Computed values

formula	symmetry	case	theory	remark	result
reaction of gaseous ScBr3 with 5/2 SiH3Cl(g) to give solid ScSi, 3/2 SiBr2(g), 5/2 H2(g) and 5/2 HCl(g)	-	-	r2SCAN+rVV10//rev-vdW-DF2	this method missed its lab check, putting depositions too far uphill	electronic energy change of the reaction, ΔE 4.73 eV; Gibbs reaction energy at 200 °C, all gases at 1 bar each 2.97 eV; Gibbs reaction energy at 300 °C, all gases at 1 bar each 2.64 eV; Gibbs reaction energy at 400 °C, all gases at 1 bar each 2.30 eV
HfSi2	Cmcm	free-standing 1.82 nm thick (001) film, 10 atomic layers	RPBE on rescaled r2SCAN geometries	-	density of states at the Fermi level 0.266 states/(eV atom)
Cl-terminated Si(111) (one Cl per top-layer Si atom)	-	surface Cl atom (bonded to Ru of the adsorbate; 2.3 Å above the adsorbate-free surface's top heavy atom) beside reacted RuO4 (split into ClO2Ru (with Cl from the slab, on Si) and 2 × O (on Si)), surface coverage 0.87 nm⁻²	HSE06 ΔSCF on r2SCAN+rVV10 geometries	its lab check passed, but had no case like this; other products may be lower; less sure, as electrons probably drifted into a level that the hole pulls down	binding energy E_b of the chlorine 2p3/2 level with respect to the vacuum level of the surface without adsorbates (calibrated to one measured line) 203.94 eV
the reaction Co(CH2CHCH2)(CO)3* → Co(CH2CHCH2)(CO)2* + CO* on Co/Si-terminated CoSi2(110)	-	-	harmonic transition-state theory on rev-vdW-DF2	this method missed its lab check on barriers; DFT didn't follow the whole path	log10 k_b (s⁻¹ per site, unit coverages) at 300 °C -11.3; log₁₀ of the surface reaction probability per collision from the gas phase at 300 °C -2.3
ferroelectric orthorhombic HfO2	-	yttrium-silicon pair (Y_Hf–Si_Hf), charge 0, spin 1/2, about C1 symmetry, nucleus: O with 3 Hf at 2.08 to 2.22 Å and 1 O at 2.19 Å, 2.19 Å from the atom with the most spin	HSE06	a lower, rearranged state exists; the electron may be partly the host's own	¹⁷O A-tensor eigenvalue of smallest magnitude -7.94 MHz; ¹⁷O A-tensor eigenvalue of intermediate magnitude -9.23 MHz; oxygen-17 hyperfine interaction tensor eigenvalue farthest from zero -180 MHz; core spin-polarisation contribution to A_iso(¹⁷O) 49.0 MHz
amorphous In-Ga-Zn oxide (In:Ga:Zn = 3:2:1)	-	Ga atom (bonded to 4 O; 3.32 Å from the defect) at interstitial H (charge -1; as H on metal; nearest metals In at 1.9 Å, In at 1.9 Å, Zn at 2.3 Å, In at 2.7 Å and Ga at 3.3 Å)	HSE06 on r2SCAN geometries	such values missed their lab check; a learned potential made the glass; usually not the lowest form at this charge; the sign means little, as η is near 1	gallium-71 quadrupolar coupling C_Q 16.8 MHz
O4SiZr	I41/amd	yttrium-nitrogen pair (Y_Zr–N_O), lowest-energy configuration for each charge state	DD-r2SCAN	the pair may not be bound; not checked against measurements	lowest principal value of the elastic dipole tensor for q = -2, E_F = E_VBM (positive = expansive) 16.9 eV; median eigenvalue of P_ij for q = -2 and E_F = E_v (positive = lattice expansion) 17.0 eV; largest principal elastic dipole component, q = -2, Fermi level referenced to and set at the VBM (positive sign for lattice dilation) 23.1 eV
gaseous BCl2(dmp)	-	name: dichloro(3-dimethylaminopropyl)borane	binary-encounter-Bethe (BEB) theory on G0W0 levels//ωB97X-D3(BJ)	this method missed its lab check	maximum total electron-impact ionization cross section 25.6 Å²